Computed values

Q: What does PBEsol give for CdCsP (P63/mmc)?
A: The min. optical phonon freq. at Γ (imag. as negative) is 41.60 cm^-1, the Tr(κ_L)/3 at 300 K is 1.632 W/m-K, the basal-plane (⊥ c) lattice thermal conductivity at T = 300 K is 2.046 W/m-K, the phonon thermal conductivity along the c-axis at 300 K is 0.802 W/m-K and the isotropic average of the lattice thermal conductivity tensor at 300 K in the absence of isotopic disorder is 1.648 W/m-K.

Q: What does r2SCAN give for SnCdLi2Te4 (I-42m)?
A: The min. optical phonon freq. at Γ (imag. as negative) is 41.47 cm^-1.

Task: estimate the HSE06 result for HfZr2 (P6/mmm) (-1.5% biaxial strain in the (0001) plane).
Answer: min. optical phonon freq. at Γ (imag. as negative) 118.4 cm^-1

Q: What does r2SCAN give for GaAlSe5 (I-4) (P = 2 GPa)?
A: The min. optical phonon freq. at Γ (imag. as negative) is 93.96 cm^-1, the average ε_∞ is 9.428, the zero-frequency electronic refractive index (directional average) is 3.071 and the n_e − n_o is -0.705.

Task: estimate the HSE06 result for Al2Ti5 (C2/m).
Answer: min. optical phonon freq. at Γ (imag. as negative) 151.6 cm^-1

Task: estimate the r2SCAN result for Cu4CaP2 (R-3m) (+0.5% equibiaxial strain in (0001)).
Answer: min. optical phonon freq. at Γ (imag. as negative) 72.08 cm^-1

Q: What does Stillinger-Weber (force field) give for CdZnHgSe3 (Cc)?
A: The min. optical phonon freq. at Γ (imag. as negative) is 60.31 cm^-1.

Q: What does PET-OMat-S (machine-learned potential) give for ScTe (P63/mmc) (+0.8% equibiaxial strain in (0001))?
A: The min. optical phonon freq. at Γ (imag. as negative) is 72.12 cm^-1.

Q: What does PBEsol give for CdAuAgGeTe4 (I-4)?
A: The min. optical phonon freq. at Γ (imag. as negative) is 21.25 cm^-1.

Q: What does PBEsol give for CuBa2O2F2 (I4/mmm) ([110]–[001] shear strain: +3.6%)?
A: The min. optical phonon freq. at Γ (imag. as negative) is 82.49 cm^-1.

Q: What does PBEsol give for AuKRbAs (P21/m)?
A: The min. optical phonon freq. at Γ (imag. as negative) is 44.29 cm^-1.

Task: estimate the MACE-MPA-0 (machine-learned potential) result for BaSrTe2 (R-3m).
Answer: min. optical phonon freq. at Γ (imag. as negative) 76.59 cm^-1

Q: What does r2SCAN give for PbSnGe4S2Te4 (Cm) (+1.5% equibiaxial strain in (001))?
A: The min. optical phonon freq. at Γ (imag. as negative) is 37.43 cm^-1.

Task: estimate the PBEsol result for Mg2GeO4 (Fddd).
Answer: min. optical phonon freq. at Γ (imag. as negative) 35.72 cm^-1, average ε_∞ 3.308 and zero-frequency electronic refractive index (directional average) 1.819
Experiment gives Mg2GeO4 (spinel, Fd-3m) a refractive index of 1.768 (at 589 nm).

Task: estimate the PBEsol result for AlSc2P (Cmcm).
Answer: min. optical phonon freq. at Γ (imag. as negative) 80.05 cm^-1

Q: What does bond-order (force field) give for ZnTe (P6422) (-1.2% equibiaxial strain in (11-20)) (remark: doubtful: it relaxed to a cell whose proportions differ from the given one's by over 8%)?
A: The min. optical phonon freq. at Γ (imag. as negative) is 30.31 cm^-1.

Task: estimate the GFN1-xTB (tight binding) result for AlGa5P2As4 (R3) (+3.6% axial strain along [1-100] at fixed cross-section).
Answer: min. optical phonon freq. at Γ (imag. as negative) 56.26 cm^-1

Task: estimate the HSE06 result for Cu2Pd3 (R-3m) (P = 8 GPa).
Answer: min. optical phonon freq. at Γ (imag. as negative) 62.69 cm^-1

Q: What does BEEF-vdW give for Sr2SeH2 (P-3m1)?
A: The min. optical phonon freq. at Γ (imag. as negative) is 90.42 cm^-1.

Q: What does r2SCAN give for MgCu2GeTe4 (I-42m)?
A: The min. optical phonon freq. at Γ (imag. as negative) is 49.74 cm^-1.

Q: What does r2SCAN give for KI2 (R-3m)?
A: The min. optical phonon freq. at Γ (imag. as negative) is 20.57 cm^-1, the average ε_∞ is 3.871 and the zero-frequency electronic refractive index (directional average) is 1.968.

Q: What does SevenNet-l3i5 (machine-learned potential) give for full-Heusler GaCo2Ti?
A: The min. optical phonon freq. at Γ (imag. as negative) is 134.6 cm^-1.

Q: What does PBEsol give for CdSrCs2Cl6 (Fm-3m)?
A: The min. optical phonon freq. at Γ (imag. as negative) is -35.10 cm^-1, the average ε_∞ is 2.970, the zero-frequency electronic refractive index (directional average) is 1.723 and the n_e − n_o is 0.000.

Task: estimate the PBEsol result for Sc2CaO4 (Fd-3m).
Answer: min. optical phonon freq. at Γ (imag. as negative) 152.4 cm^-1, average ε_∞ 4.114, zero-frequency electronic refractive index (directional average) 2.028 and n_e − n_o 0.000